First-principles data

compound, space group, theory, result
As2OSrTi2, P4/mmm, DFT-r2SCAN, "electrons per atom (filled shells, Ti 3d) 2.7; band centre from the Fermi level (filled shells, Ti 3d) -2.87 eV; electrons per atom (filled shells, As 4s) 1.7; band centre from the Fermi level (filled shells, As 4s) -11.09 eV; electrons per atom (filled shells, As 4p) 4.3; band centre from the Fermi level (filled shells, As 4p) -2.98 eV"
C10H10ClCrNO3, P-1, r²SCAN+rVV10, "electrons per atom (filled shells, C 2p) 2.8; band centre from the valence band top (filled shells, C 2p) -4.45 eV; electrons per atom (filled shells, O 2p) 4.6; band centre from the valence band top (filled shells, O 2p) -2.53 eV; electrons per atom (filled shells, Cl 3p) 5.4; band centre from the valence band top (filled shells, Cl 3p) -2.36 eV"
Br6CeLiTl, P-31c, r²SCAN+rVV10, "electrons per atom (filled shells, Tl 6s) 1.9; band centre from the valence band top (filled shells, Tl 6s) -3.37 eV; electrons per atom (filled shells, Tl 6p) 0.8; electrons per atom (filled shells, Ce 5d) 2.0; electrons per atom (filled shells, Ce 4f) 1.0; band centre from the valence band top (filled shells, Ce 4f) -1.30 eV"
AcOsH5, Cmcm, DFT-r2SCAN, "electrons per atom (filled shells, H 1s) 1.1; band centre from the valence band top (filled shells, H 1s) -4.08 eV"
C4CoY3, Immm, DFT-r2SCAN, "electrons per atom (filled shells, Y 4d) 2.0; band centre from the Fermi level (filled shells, Y 4d) -3.20 eV; electrons per atom (filled shells, Co 3d) 7.6; band centre from the Fermi level (filled shells, Co 3d) -2.23 eV; electrons per atom (filled shells, C 2p) 3.2; band centre from the Fermi level (filled shells, C 2p) -4.43 eV"
ZrPdSn, Pnma, DFT-r2SCAN, "electrons per atom (filled shells, Sn 5p) 3.0; band centre from the Fermi level (filled shells, Sn 5p) -3.01 eV"
AcCo2O6, C2/m, r²SCAN+U, "electrons per atom (filled shells, O 2p) 4.7; band centre from the valence band top (filled shells, O 2p) -2.61 eV"
La6Ir3Ag, P21/m, DFT-r2SCAN, "electrons per atom (filled shells, Ag 4d) 9.8; band centre from the Fermi level (filled shells, Ag 4d) -5.14 eV"
TeO2, P-1, DFT-r2SCAN, "electrons per atom (filled shells, Te 5s) 1.5; band centre from the valence band top (filled shells, Te 5s) -8.44 eV; electrons per atom (filled shells, Te 5p) 1.9; band centre from the valence band top (filled shells, Te 5p) -4.54 eV; electrons per atom (filled shells, O 2p) 5.0; band centre from the valence band top (filled shells, O 2p) -3.06 eV"
HfNi3Zn9, C2/m, DFT-r2SCAN, "electrons per atom (filled shells, Hf 5d) 3.7; band centre from the Fermi level (filled shells, Hf 5d) -2.26 eV; electrons per atom (filled shells, Ni 3d) 9.0; band centre from the Fermi level (filled shells, Ni 3d) -1.91 eV; electrons per atom (filled shells, Zn 3d) 10; band centre from the Fermi level (filled shells, Zn 3d) -7.56 eV"
C5H3Cl2HgI2N, C2/c, r²SCAN+rVV10, "electrons per atom (filled shells, H 1s) 0.7; band centre from the valence band top (filled shells, H 1s) -6.60 eV; electrons per atom (filled shells, I 5p) 5.4; band centre from the valence band top (filled shells, I 5p) -1.25 eV; electrons per atom (filled shells, Cl 3p) 5.0; band centre from the valence band top (filled shells, Cl 3p) -3.54 eV"
MoNi2Rh, Pmmn, DFT-r2SCAN, "electrons per atom (filled shells, Mo 4d) 5.3; band centre from the Fermi level (filled shells, Mo 4d) -3.36 eV; electrons per atom (filled shells, Ni 3d) 8.8; band centre from the Fermi level (filled shells, Ni 3d) -2.19 eV; electrons per atom (filled shells, Rh 4d) 8.2; band centre from the Fermi level (filled shells, Rh 4d) -3.54 eV"
Cs3Nb2O8Pu, P-3m1, r²SCAN+U, "electrons per atom (filled shells, Nb 4d) 2.8; band centre from the valence band top (filled shells, Nb 4d) -4.94 eV; electrons per atom (filled shells, O 2p) 4.9; band centre from the valence band top (filled shells, O 2p) -3.84 eV"
CoLa2Ni3Sb4, P-4m2, DFT-r2SCAN, "electrons per atom (filled shells, Ni 3d) 9.0; band centre from the Fermi level (filled shells, Ni 3d) -2.00 eV; electrons per atom (filled shells, Sb 5s) 1.6; band centre from the Fermi level (filled shells, Sb 5s) -10.05 eV; electrons per atom (filled shells, Sb 5p) 3.6; band centre from the Fermi level (filled shells, Sb 5p) -3.75 eV"
C8H10N16O5, C2/c, r²SCAN+rVV10, "electrons per atom (filled shells, C 2p) 2.3; band centre from the valence band top (filled shells, C 2p) -6.21 eV; electrons per atom (filled shells, H 1s) 0.4; band centre from the valence band top (filled shells, H 1s) -7.54 eV; electrons per atom (filled shells, O 2p) 4.5; band centre from the valence band top (filled shells, O 2p) -3.50 eV"
InLa2Ru2, Immm, DFT-r2SCAN, "electrons per atom (filled shells, In 5s) 1.1; band centre from the Fermi level (filled shells, In 5s) -5.93 eV; electrons per atom (filled shells, In 5p) 2.0; band centre from the Fermi level (filled shells, In 5p) -2.17 eV"
BGe6Nb10, P-31m, DFT-r2SCAN, "electrons per atom (filled shells, Nb 4d) 4.3; band centre from the Fermi level (filled shells, Nb 4d) -2.73 eV; electrons per atom (filled shells, Ge 4s) 1.2; band centre from the Fermi level (filled shells, Ge 4s) -9.76 eV; electrons per atom (filled shells, Ge 4p) 2.8; band centre from the Fermi level (filled shells, Ge 4p) -3.80 eV"
Mn8NbSc3, P1, DFT-r2SCAN, "electrons per atom (filled shells, Sc 3d) 1.9; band centre from the Fermi level (filled shells, Sc 3d) -1.49 eV; electrons per atom (filled shells, Nb 4d) 4.5; band centre from the Fermi level (filled shells, Nb 4d) -1.57 eV; electrons per atom (filled shells, Mn 3d) 5.6; band centre from the Fermi level (filled shells, Mn 3d) -2.91 eV"
AlRbTe4Th, P2_1/m, r²SCAN+rVV10, "electrons per atom (filled shells, Te 5s) 1.7; band centre from the valence band top (filled shells, Te 5s) -10.68 eV; electrons per atom (filled shells, Te 5p) 4.5; band centre from the valence band top (filled shells, Te 5p) -2.12 eV"
C15H19BBr2Fe, P-1, r²SCAN+rVV10, "electrons per atom (filled shells, Br 4p) 5.2; band centre from the valence band top (filled shells, Br 4p) -3.50 eV"
Br6LiPu2, P-31m, r²SCAN+rVV10, "electrons per atom (filled shells, Pu 6d) 1.6; electrons per atom (filled shells, Pu 5f) 5.6; band centre from the Fermi level (filled shells, Pu 5f) -0.94 eV; electrons per atom (filled shells, Br 4p) 5.3; band centre from the Fermi level (filled shells, Br 4p) -4.64 eV"
Cu2La6Mg, Immm, DFT-r2SCAN, "electrons per atom (filled shells, La 5d) 2.4; band centre from the Fermi level (filled shells, La 5d) -1.15 eV; electrons per atom (filled shells, La 4f) 0.1; band centre from the Fermi level (filled shells, La 4f) -0.99 eV; electrons per atom (filled shells, Cu 3d) 9.6; band centre from the Fermi level (filled shells, Cu 3d) -3.36 eV"
Np2VCl8, C2/m, r²SCAN+U+rVV10, "electrons per atom (filled shells, Np 6d) 1.7; electrons per atom (filled shells, Np 5f) 4.2; band centre from the valence band top (filled shells, Np 5f) -0.33 eV; electrons per atom (filled shells, V 3d) 3.6; band centre from the valence band top (filled shells, V 3d) -1.07 eV; electrons per atom (filled shells, Cl 3p) 5.4"
AuGe, Fddd, DFT-r2SCAN, "electrons per atom (filled shells, Au 5d) 9.5; band centre from the Fermi level (filled shells, Au 5d) -5.07 eV; electrons per atom (filled shells, Ge 4s) 1.7; band centre from the Fermi level (filled shells, Ge 4s) -8.19 eV; electrons per atom (filled shells, Ge 4p) 2.6; band centre from the Fermi level (filled shells, Ge 4p) -3.78 eV"